First-principles data

baddeleyite-type HfO2, defect pair of a C-for-O substitution and a Ca-for-Hf substitution, net charge +2, oxygen site of coordination number 3, defect symmetry C1 by RPBE at r2SCAN's lattice -> mean distance from C to 2 O neighbours (for the defect's C) 1.323 Å
α-Al2O3, defect pair of a C-for-O substitution and a Ca-for-Al substitution, defect charge +1, C1 point symmetry by HSE06 at r2SCAN's lattice -> mean distance from C to 2 O neighbours (for the defect's C, 80-site cell, one k-point) 1.511 Å
monoclinic ZrHfO4 (Pc, monoclinic), C-for-O substitution, orthorhombic (polar), (001) planes occupied alternately by Hf and Zr, defect charge +2, O site with CN = 4, C1 local symmetry by PBEsol at r2SCAN's lattice -> mean distance from C to 2 O neighbours (for the defect's C) 1.471 Å
quartz (SiO2) (P3221, trigonal), defect pair of a C-for-Si substitution and the Li interstitial, defect charge -1, C1 point symmetry by RPBE at r2SCAN's lattice -> mean distance from C to 2 O neighbours (for the defect's C) 1.355 Å
monoclinic ZrO2, defect pair of a C-for-O substitution and a Ti-for-Zr substitution, net charge +2, oxygen site of coordination number 3, defect symmetry C1 by PBEsol at r2SCAN's lattice -> mean distance from C to 2 O neighbours (for the defect's C) 1.468 Å